Calculated properties

| Formula | System | Method | Remark | Standard reduction potential vs. SHE [V] |
|---|---|---|---|---|
| the aqueous half-reaction [Cu(C5H7O2)(H2O)4]⁺ + e⁻ ⇌ [Cu(C5H7O2)(H2O)] + 3 H2O | ligand, in any protonation state: acetylacetonate | ωB97M-V/SMD//B3LYP-D4 with 12 explicit outer waters | the method's mean absolute error on like measurements is 0.19 V | -0.15 |
| coupled transfer of 2 e⁻ and 2 H⁺ to the [PtCl3(OH)2(H2O)]⁻ anion in water to form [PtCl3(H2O)]⁻ plus 2 H2O | - | ωB97M-V/C-PCM//B3LYP-D4 with no outer waters | the same calculation in ωB97M-V/SMD missed its lab check; a species may have a lower form | 1.31 |
| aqueous half-reaction [CrF3(H2O)3] + e⁻ ⇌ [CrF3(H2O)]⁻ + 2 H2O | - | LC-ωPBE-D3(BJ)/SMD//B3LYP-D4 with no outer waters and a literature proton hydration energy | the same calculation in ωB97M-V/SMD missed its lab check; the method's mean absolute error on like measurements is 0.44 V; a structure keeps a stray imaginary mode | -0.62 |
| aqueous half-reaction [Cu(C2H7NO)2(H2O)2]²⁺ + e⁻ ⇌ [Cu(C2H7NO)2]⁺ + 2 H2O | ligand, in any protonation state: ethanolamine | PBE0-D3(BJ)/SMD//B3LYP-D4 with no outer waters and a literature proton hydration energy | the same calculation in ωB97M-V/SMD missed its lab check; the method's mean absolute error on like measurements is 0.38 V | 0.35 |
| aqueous half-reaction [Ru(OH)4(H2O)2] + H⁺ + e⁻ ⇌ [Ru(OH)3(H2O)3] | - | r²SCAN-D4/SMD//B3LYP-D4 with 12 explicit outer waters | the method's mean absolute error on like measurements is 0.30 V | 0.10 |
| aqueous half-reaction [Ru(C2H3O2)(H2O)5]²⁺ + e⁻ ⇌ [Ru(C2H3O2)(H2O)5]⁺ | ligand, in any protonation state: acetate | r²SCAN-D4/SMD//B3LYP-D4 with no outer waters and a literature proton hydration energy | the same calculation in ωB97M-V/SMD missed its lab check; the method's mean absolute error on like measurements is 0.26 V | -0.01 |
| the aqueous half-reaction [Co(C6H5O7)(H2O)3] + e⁻ ⇌ [Co(C6H5O7)(H2O)3]⁻ | ligand, in any protonation state: citrate | ωB97M-V/SMD//B3LYP-D4 with no outer waters and a literature proton hydration energy | this method missed its lab check; the method's mean absolute error on like measurements is 0.49 V | 1.43 |
| the aqueous half-reaction [Ce(NH3)(H2O)8]⁴⁺ + e⁻ ⇌ [Ce(NH3)(H2O)8]³⁺ | - | PBE0-D3(BJ)/SMD//B3LYP-D4 with no outer waters and a literature proton hydration energy | the same calculation in ωB97M-V/SMD missed its lab check; the method's mean absolute error on like measurements is 0.38 V | 2.62 |
| aqueous half-reaction [MoO2F2(H2O)2] + H⁺ + e⁻ ⇌ [MoOF2(OH)(H2O)2] | - | PBE0-D3(BJ)/SMD//B3LYP-D4 with no outer waters | the same calculation in ωB97M-V/SMD missed its lab check; the method's mean absolute error on like measurements is 0.38 V; a structure keeps a stray imaginary mode | 0.09 |
| aqueous half-reaction [WO(OH)4(H2O)]⁻ + H⁺ + e⁻ ⇌ [W(OH)5(H2O)]⁻ | - | ωB97M-V/SMD//B3LYP-D4 with 12 explicit outer waters | the method's mean absolute error on like measurements is 0.19 V | -0.94 |
| aqueous half-reaction [MoO2Cl(OH)(H2O)2] + e⁻ ⇌ [MoOCl(OH)3(H2O)]⁻ | - | PBE0-D3(BJ)/SMD//B3LYP-D4 with no outer waters and a literature proton hydration energy | the same calculation in ωB97M-V/SMD missed its lab check; the method's mean absolute error on like measurements is 0.38 V | 0.05 |
| the aqueous half-reaction [Cu(H3SiO4)(H2O)5]⁺ + e⁻ ⇌ [Cu(H3SiO4)(H2O)] + 4 H2O | ligand, in any protonation state: silicate | LC-ωPBE-D3(BJ)/SMD//B3LYP-D4 with no outer waters and a literature proton hydration energy | the same calculation in ωB97M-V/SMD missed its lab check; the method's mean absolute error on like measurements is 0.44 V | 0.83 |